Simulation summary

r2SCAN meta-GGA predicts that Cd2Ge2AsP3 [C2] (remark: signs depend on the cell's orientation) has a Pockels coefficient (r61) of 3.41 pm/V, a Pockels coefficient (r43) of -3.39 pm/V, a Pockels coefficient (r12) of 3.38 pm/V, a Pockels coefficient (r32) of -3.37 pm/V, a Pockels coefficient (r41) of -2.84 pm/V and a Pockels coefficient (r52) of -2.63 pm/V.
HSE06+SOC predicts that holes in ordered ZnSiAs0.5P1.5 [C2, no. 5] has a Seebeck coefficient at 900 K (doping 1e+18 per cm³) of 680 μV/K, a Seebeck coefficient at 900 K (doping 1e+19 per cm³) of 482 μV/K, a Seebeck coefficient at 900 K (doping 1e+20 per cm³) of 294 μV/K and a Seebeck coefficient at 900 K (doping 1e+21 per cm³) of 136 μV/K.
r2SCAN+SOC predicts that electrons in BiScSe3 [P21/m] (remark: The undoped crystal's own electrons and holes change the coefficient by 10 μV/K or more up to 10¹⁸ per cm³ at 600 K and up to 10¹⁹ at 900 K, and the second set's often at heavier doping and lower temperature too. Those values hang on the gap, and on giving electrons and holes the same relaxation time. r2SCAN usually makes a gap too narrow. HSE06 gives these bands a gap of 0.84 eV) has a Seebeck coefficient at 600 K (doping 1e+18 per cm³) of -518 μV/K, a Seebeck coefficient at 600 K (doping 1e+19 per cm³) of -347 μV/K, a Seebeck coefficient at 600 K (doping 1e+20 per cm³) of -167 μV/K and a Seebeck coefficient at 600 K (doping 1e+21 per cm³) of -39 μV/K.
r2SCAN meta-GGA predicts that Zn2(SeO4)(TeO3) [P21] (remark: signs depend on the cell's orientation) has a second-harmonic coefficient (d23) of -1.34 pm/V, a second-harmonic coefficient (d22) of -0.80 pm/V, a second-harmonic coefficient (d14) of -0.31 pm/V and a second-harmonic coefficient (d16) of 0.27 pm/V.
r2SCAN and r2SCAN+rVV10 gives ordered Ga0.5Al0.5Sb [R3m, no. 160] a static permittivity of 13.7.
r2SCAN meta-GGA gives CdMg2Te3 [Cc, no. 9] a refractive indices for light polarised (along b) of 2.371, a refractive indices for light polarised (at θ = 85° from z and φ = 0° from x) of 2.373 and a refractive indices for light polarised (at θ = 5° from z and φ = 180° from x) of 2.379.
HSE06+SOC predicts that holes in Sr2NbO3N [Cmcm] has a Seebeck coefficient at 900 K (doping 1e+18 per cm³) of 625 μV/K, a Seebeck coefficient at 900 K (doping 1e+19 per cm³) of 427 μV/K, a Seebeck coefficient at 900 K (doping 1e+20 per cm³) of 230 μV/K and a Seebeck coefficient at 900 K (doping 1e+21 per cm³) of 62 μV/K.
r2SCAN meta-GGA predicts that niobium diantimonide [C2/m, no. 12] has a mean phonon frequency of 154 cm-1, a Debye temperature of the mean phonon frequency of 296 K, a widest phonon gap of 0 cm-1, a zero point energy of 28.7 meV/atom and an isochoric specific heat at 298 K of 0.211 J/(g K).
r2SCAN+rVV10 gives Cd3TeS2 [Fdd2, no. 43] (calculated at 300 K) a median free path (heat carriers) of 100 nm, a median speed (heat carriers) of 1.7 km/s and a median lifetime (heat carriers) of 53 ps.
r2SCAN meta-GGA predicts that HgMgO2 [R-3m, no. 166] has a strongest infrared line of 611 cm-1, a strongest infrared line's intensity of 951 km/mol, a total infrared intensity of 2069 km/mol and a highest polar longitudinal frequency of 744 cm-1.
r2SCAN+SOC gives holes in SrGeSe2 [Pmc21] (remark: The undoped crystal's own electrons and holes change the coefficient by 10 μV/K or more up to 10¹⁸ per cm³ at 900 K, and the second set's often at heavier doping and lower temperature too. Those values hang on the gap, and on giving electrons and holes the same relaxation time. r2SCAN usually makes a gap too narrow. HSE06 gives these bands a gap of 1.07 eV) a Seebeck coefficient at 900 K (doping 1e+18 per cm³) of 485 μV/K, a Seebeck coefficient at 900 K (doping 1e+19 per cm³) of 500 μV/K, a Seebeck coefficient at 900 K (doping 1e+20 per cm³) of 311 μV/K and a Seebeck coefficient at 900 K (doping 1e+21 per cm³) of 148 μV/K.
r2SCAN+rVV10 predicts that Ca2CdAs2 [Cmc21] has a highest mode slope of 8.7 cm-1/GPa, a highest mode Gruneisen parameter of 1.58, a least Gruneisen parameter of modes from 50 cm-1 of -0.3 and a bulk modulus of 45 GPa.
r2SCAN meta-GGA predicts that Cr4ZnCuSe8 [F-43m, no. 216] has a net moment of 0.80 μB per atom.
r2SCAN+SOC gives electrons in NaPdPS4 [I4/mcm] a Seebeck coefficient at 900 K (doping 1e+18 per cm³) of -692 μV/K, a Seebeck coefficient at 900 K (doping 1e+19 per cm³) of -496 μV/K, a Seebeck coefficient at 900 K (doping 1e+20 per cm³) of -300 μV/K and a Seebeck coefficient at 900 K (doping 1e+21 per cm³) of -119 μV/K.
r2SCAN+rVV10 gives Bi2Ba2O2Te3 [C2/m, no. 12] an isochoric specific heat at 298 K of 0.191 J/(g K).
r2SCAN meta-GGA predicts that TlPdLa [P-62m, no. 189] has a resistivity rise at 300 K of 0.34 % per K, a resistivity at 77 K of 16 μΩ cm, a resistivity of 8nm wire along best of three axes at 300 K of 58 μΩ cm, a current weighted mean free path at 300 K of 3.3 nm, a Drude lifetime at 300 K of 6.5 fs and an electronic thermal conductivity by Wiedemann Franz at 300 K of 10 W/(m K).